{"formula": "amorphous In-Zn-O with In:Zn = 2:1", "case": "In atom (neighbours O at 2.07, 2.08, 2.09 and 2.13 Å; nearest metal Zn at 3.22 Å; 2.43 Å from the defect) at an O vacancy (charge +2; the missing O was bonded to 3 In; nearest metals In at 2.4 Å, In at 2.5 Å, Zn at 2.8 Å, In at 3.2 Å and In at 3.4 Å)", "xc": "HSE06 ΔSCF on r²SCAN geometries", "remark": "not checked against measurements; a learned potential made the glass; without the cell's charged background, about 0.2 eV higher per unit of positive charge", "ΔE_B(In 3d) with respect to the pristine-film In average [eV]": 0.50}
{"formula": "alpha-aluminum oxide", "sg": "R-3c", "case": "Mo at an interstitial site, spin magnetic moments of 3 and 2 μB in charge states +3 and +2, respectively", "xc": "HSE06", "remark": "the same atoms are lower as another defect; such barriers missed their lab check, and real ones can be far lower", "height of the crossing point above the initial-state minimum in the configuration coordinate diagram, hole capture at q = +2 [eV]": 0.50, "activation barrier for capture of a hole at charge +2, Marcus model [eV]": 0.43}
{"formula": "bare a-InGaZnO4 (amorphous InGaZnO4) surface", "case": "band of the antisymmetric deformation of CH3 bonded to Al (4 modes per cell) at the reacting site before the step AlMe2* → AlMe* + Me* (earlier: AlMe3 monomer dissociates at its bond to Me), slab model with a cell area of 1.2 nm²", "xc": "r²SCAN+rVV10", "remark": "not checked against measurements; one small patch, and a learned potential made the glass", "infrared band strength per cell for out-of-plane polarisation [km/mol]": 3.6}
{"formula": "amorphous oxide with a metal composition of In:Ga:Zn = 1:4:1", "case": "Ga atom (bonded to 5 O; 2.87 Å from the defect) at interstitial H (charge -1; as H on metal; nearest metals Zn at 1.8 Å, In at 1.9 Å, Ga at 2.9 Å, Zn at 2.9 Å and In at 3.1 Å)", "xc": "HSE06 on r²SCAN geometries", "remark": "such values missed their lab check; a learned potential made the glass; usually not the lowest form at this charge", "⁷¹Ga quadrupolar coupling constant C_Q [MHz]": 22.4}
{"formula": "hydroxylated monoclinic HfO2(-111), with 2.3 terminal OH and 2.3 bridging OH per nm²", "case": "gain peak (mostly the C-H stretch of CH3 bonded to Al and Hf; the lower in wavenumber of 2 such) in the infrared difference spectrum (after less before, reacting groups only, field normal to the surface, 20 cm-1 line width) of the step O-H* + AlMe3 → O-AlMe2* + CH4, 1.3 nm² cell", "xc": "r²SCAN+rVV10", "remark": "such values missed their lab check in r2SCAN+rVV10; the product may have lower forms", "vibrational frequency in the harmonic approximation [cm-1]": 2936}
{"formula": "hydroxylated m-ZrO2(-111) at a bridging OH coverage of 4.5 nm⁻²", "case": "C atom (in C4H11N2Zr; bonded to 3 H and N; one of 3 alike) of the adsorbed product of the step O-Zr(NMe2)3* → O-Zr(NMe2)(NMeCH2)* + HNMe2 (earlier: Zr(NMe2)4 binds at O-H and loses NMe2 as HNMe2), adsorbate coverage of 0.75 per nm²", "xc": "r²SCAN ΔSCF on r²SCAN+rVV10 geometries", "remark": "its lab check passed, but had no case like this; the product may have lower forms", "C 1s binding energy (referenced to the vacuum level of the adsorbate-free surface, calibrated to one measured line) [eV]": 290.10}
{"formula": "decomposition of adsorbed AlCp(N(CH3)2)2 to adsorbed AlCp(N(CH3)2) and adsorbed N(CH3)2 on the Al/Rh-terminated (110) surface of RhAl", "xc": "harmonic transition-state theory on RPBE//rev-vdW-DF2", "remark": "an adsorbate's ring lies on the surface, and has nearly left its metal", "log10 of the forward rate constant in s⁻¹ at 200 °C": 12.0, "log10 of the forward rate constant in s⁻¹ at 300 °C": 12.5, "log10 of the forward rate constant in s⁻¹ at 400 °C": 12.9}
{"formula": "extra O atom at an interstitial site near the amorphous Al2O3/amorphous In3GaZn2O8 interface", "case": "depth 0.3 Å in amorphous Al2O3 measured from interface 1, bonds to 3 Al in the 0 charge state and to 3 Al and 1 In in the -2 state", "xc": "r²SCAN", "remark": "one site in one model; the defect moves or rebonds away from this site; its depth differs with its charge; the same calculation in HSE06 missed its lab check", "effective Hubbard correlation energy U of the defect at charge -1 [eV]": -0.45}
{"formula": "cation-codoped polar orthorhombic Hf0.5Zr0.5O2 containing Sc (12.5% of cation sites) and W (6.25% of cation sites)", "case": "stress-free, Hf13Zr13Sc4W2O64 SQS supercell, one configuration", "xc": "PBEsol", "remark": "not checked against measurements", "computed band-gap energy (counting any defect levels) [eV]": 2.4}
{"formula": "clean (010) surface of β-Ga2O3", "case": "Si atom (in Cl4Si2; bonded to 2 Cl and Si, and to O of the surface; Si-Cl 2.04 Å, Si-Si 2.36 Å, Si-surface O 1.60 Å) of reacted Si2Cl6 (split into Cl4Si2 (on O) and 2 × Cl (on Ga)), adsorbate coverage of 0.73 per nm²", "xc": "HSE06 ΔSCF on r²SCAN+rVV10 geometries", "remark": "its lab check passed, but had no case like this; the surface is metastable, as it has a lower form; other products may be lower", "Si 2p3/2 binding energy (referenced to the vacuum level of the adsorbate-free surface, calibrated to one measured line) [eV]": 107.56}
{"formula": "bare (111)-oriented iridium surface", "case": "adsorbed product of the step OMe* → O* + CH3* (earlier: OMe is adsorbed alone), adsorbate coverage of 0.98 per nm²", "xc": "r²SCAN on r²SCAN+rVV10 geometries", "remark": "the product may have lower forms", "adsorbate-modified work function [eV]": 5.47}
{"formula": "Hhfac adsorbed on Rh(100)", "case": "Hhfac: hexafluoroacetylacetone (enol)", "xc": "detailed balance with unit sticking on rev-vdW-DF2", "remark": "this method missed its lab check on binding energies", "log10 k_des (s⁻¹) at 200 °C": -6.2, "log10 k_des (s⁻¹) at 300 °C": -1.8, "log10 k_des (s⁻¹) at 400 °C": 1.3}
{"formula": "OsAl", "sg": "Pm-3m", "case": "freestanding NW (wire axis ∥ [110], D = 1.21 nm), 36-atom Al18Os18 repeat unit, axial transport at 300 K", "xc": "PBEsol on rescaled r²SCAN geometries", "remark": "not checked against measurements; functionals differ widely on its moments", "Sharvin conductance [G₀]": 5.73, "specific ballistic conductance G_b/A [×10¹⁵ S/m²]": 0.389, "bulk-normalized ballistic conductance per area": 0.284, "σ/σ_bulk (same constant τ)": 0.0662, "percentage of ballistic conductance carried by majority-spin electrons [%]": 52}
{"formula": "polar orthorhombic (Pca21) Hf0.5Zr0.5O2 with Sr on 3.12% of the cation sites and Ta on 6.25% of the cation sites", "case": "stress-free, one quasi-random Zr15Hf14Ta2SrO64 cell, uniform polarization reversal with the polar and spacer layers swapping roles", "xc": "r²SCAN", "remark": "not checked against measurements", "polarisation switching barrier [meV per formula unit]": 52.3, "reaction energy of polarization switching, E_final − E_initial, without dopant rearrangement [meV per formula unit]": 0.2, "spontaneous polarisation along c, taken as half the switched charge [μC cm⁻²]": 51.7}
{"formula": "the transition state for diffusion of N into the stepped Ru(10-15) surface", "case": "1.0 N atoms/nm², between its most stable site up to 2.15 Å deep and that 2.15 to 4.3 Å deep", "xc": "rev-vdW-DF2", "N vibrational frequency (lower of two transverse modes, frozen lattice) [cm-1]": 707, "N vibrational frequency (higher of two transverse modes, frozen lattice) [cm-1]": 780}
{"formula": "YAG (Y3Al5O12)", "sg": "Ia-3d", "case": "Cd on Al's site, on the 16a site with 6 O neighbours at a mean 1.92 Å", "xc": "HSE06", "Cd–O nearest-neighbour bond length for charge +1 [Å]": 2.12, "displacement of Cd from the lattice site in charge state +1 [Å]": 0.00, "Cd–O nearest-neighbour bond length for charge 0 [Å]": 2.13, "displacement of Cd from the lattice site in charge state 0 [Å]": 0.00, "Cd–O nearest-neighbour bond length for charge -1 [Å]": 2.21, "displacement of Cd from the lattice site in charge state -1 [Å]": 0.00}